{"compound": "diamond cubic Si", "space_group": "Fd-3m", "system": "Ge on Si's site next to interstitial N, charge 0, spin 1/2, about Cs symmetry, nucleus: Si with 4 Si at 2.37 to 2.46 Å, 3.31 Å from the atom with the most spin", "method": "PBEsol on HSE06 geometries", "N↑ − N↓ in the atom's Voronoi cell [electrons]": 0.047}
{"compound": "4H-SiC", "system": "Fe incorporated on the Si sublattice, 4H polytype, charge -2, spin 2, on the hexagonal site of Si, about Cs symmetry, nucleus: Si with 4 C at 1.82 to 1.91 Å, 3.07 Å from the atom with the most spin, mean of 3 alike", "method": "DD-PBE0 on HSE06 geometries", "remark": "sensitive to the k-mesh", "N↑ − N↓ in the atom's Voronoi cell [electrons]": 0.024}
{"compound": "HfSiO4", "space_group": "I41/amd", "system": "F on O's site, charge 0, spin 1/2, about Cs symmetry, nucleus: Hf with 8 O at 2.11 to 2.26 Å, 4.82 Å from the atom with the most spin", "method": "HSE06 hybrid DFT", "remark": "this charge is never the stable one", "N↑ − N↓ in the atom's Voronoi cell [electrons]": 0.012, "atomic s spin population ρs (PAW sphere) [electrons]": 0.001, "net p-electron spin within the atom's projector augmented-wave sphere [electrons]": 0.001, "d-projected spin magnetization within the atom's PAW sphere [electrons]": 0.011}
{"compound": "quartz (SiO2)", "space_group": "P3221, no. 154", "system": "Zr-O pair (Zr(Si)–O(i)), charge +2, spin 1, about C1 symmetry, nucleus: Zr with 5 O at 1.89 to 2.36 Å, part of the defect, 3.45 Å from the atom with the most spin", "method": "r²SCAN on HSE06 geometries", "N↑ − N↓ in the atom's Voronoi cell [electrons]": -0.001}
{"compound": "sinoite (Si2N2O)", "system": "F-vacancy pair (F(O)–V(N)), charge -1, spin 1/2, about C1 symmetry, nucleus: Si with 1 O at 1.63 Å and 3 N at 1.72 to 1.73 Å, 2.99 Å from the atom with the most spin", "method": "DD-PBE0 on HSE06 geometries", "N↑ − N↓ in the atom's Voronoi cell [electrons]": 0.012}
{"compound": "cubic diamond (C)", "system": "C-C pair (C(i)–C(i)), charge +1, spin 1/2, about C2h symmetry, nucleus: C with 4 C at 1.51 to 1.55 Å, 2.13 Å from the atom with the most spin, mean of 4 alike", "method": "r²SCAN on HSE06 geometries", "N↑ − N↓ in the atom's Voronoi cell [electrons]": 0.029}
{"compound": "ordered Hf0.5Zr0.5O2", "space_group": "Pc, no. 7", "system": "Ti incorporated on the Hf sublattice, polar orthorhombic phase, Hf and Zr in alternate (001) planes, charge +2, spin 1, about C1 symmetry, nucleus: Hf with 7 O at 2.11 to 2.22 Å, 3.28 Å from the atom with the most spin", "method": "PBEsol on HSE06 geometries", "remark": "a lower, rearranged state exists", "N↑ − N↓ in the atom's Voronoi cell [electrons]": -0.007}
{"compound": "anatase TiO2", "space_group": "I41/amd, no. 141", "system": "Cu incorporated on the Ti sublattice, charge -1, spin 1, about D2d symmetry, nucleus: Cu with 6 O at 1.96 to 1.99 Å, part of the defect and with the most spin", "method": "HSE06 hybrid DFT", "N↑ − N↓ in the atom's Voronoi cell [electrons]": 1.103, "atomic s spin population ρs (PAW sphere) [electrons]": -0.006, "net p-electron spin within the atom's projector augmented-wave sphere [electrons]": -0.011, "d-projected spin magnetization within the atom's PAW sphere [electrons]": 1.123}
{"compound": "GaAs", "system": "As-site vacancy, charge +2, spin 1/2, about C3v symmetry, nucleus: Ga with 3 As at 2.40 Å, 4.5 Å from the atom with the most spin", "method": "PBEsol on HSE06 geometries", "remark": "this charge is never the stable one", "N↑ − N↓ in the atom's Voronoi cell [electrons]": 0.100}
{"compound": "β-Si3N4", "system": "interstitial Fe, charge 0, spin 1, about S6 symmetry, nucleus: Fe with 6 N at 2.47 to 2.48 Å and 6 Si at 2.77 Å, part of the defect and with the most spin", "method": "DD-PBE0 on HSE06 geometries", "N↑ − N↓ in the atom's Voronoi cell [electrons]": 2.260}
{"compound": "ferroelectric orthorhombic HfO2", "system": "C incorporated on the O sublattice, charge +3, spin 1/2, on the O site with 4 Hf at a mean 2.18 Å, about C1 symmetry, nucleus: Hf with 7 O at 2.03 to 2.28 Å, 4.77 Å from the atom with the most spin", "method": "r²SCAN on HSE06 geometries", "remark": "the electron may be partly the host's own", "N↑ − N↓ in the atom's Voronoi cell [electrons]": 0.005}
{"compound": "rutile SnO2", "space_group": "P42/mnm", "system": "Fe on Sn's site, charge 0, spin 2, about D2h symmetry, nucleus: Fe with 6 O at 1.91 to 2.06 Å, part of the defect and with the most spin", "method": "HSE06 hybrid DFT", "N↑ − N↓ in the atom's Voronoi cell [electrons]": 3.759, "atomic s spin population ρs (PAW sphere) [electrons]": 0.019, "net p-electron spin within the atom's projector augmented-wave sphere [electrons]": 0.026, "d-projected spin magnetization within the atom's PAW sphere [electrons]": 3.688}
{"compound": "zinc-blende Si0.5Ge0.5", "system": "vacancy-H pair (V(Si)–H(i)), an ordered alloy, charge -1, spin 1, about C3v symmetry, nucleus: Ge with 3 Si at 2.40 to 2.43 Å and 1 H at 2.74 Å, with the most spin, mean of 3 alike", "method": "PBEsol on HSE06 geometries", "N↑ − N↓ in the atom's Voronoi cell [electrons]": 0.222}
{"compound": "α-Al2O3", "space_group": "R-3c, no. 167", "system": "Ge-vacancy pair (Ge(Al)–V(Al)), charge +1, spin 3/2, about C3 symmetry, nucleus: Al with 6 O at 1.79 to 2.04 Å, 1.94 Å from the atom with the most spin, mean of 3 alike", "method": "DD-PBE0 on HSE06 geometries", "remark": "a state with opposed spins is lower; the ground state is unsure", "N↑ − N↓ in the atom's Voronoi cell [electrons]": -0.006}
{"compound": "ZnO", "system": "Cu incorporated on the Zn sublattice, charge 0, spin 1/2, about Cs symmetry, nucleus: Cu with 4 O at 1.89 to 2.01 Å, part of the defect and with the most spin", "method": "DD-PBE0 on HSE06 geometries", "remark": "its structure isn't quite that of the measured centre", "N↑ − N↓ in the atom's Voronoi cell [electrons]": 0.799}
{"compound": "GaN", "system": "Ni incorporated on the Ga sublattice, charge -1, spin 1, about C1 symmetry, nucleus: Ni with 4 N at 2.01 to 2.03 Å, part of the defect and with the most spin", "method": "DD-PBE0 on HSE06 geometries", "N↑ − N↓ in the atom's Voronoi cell [electrons]": 1.679}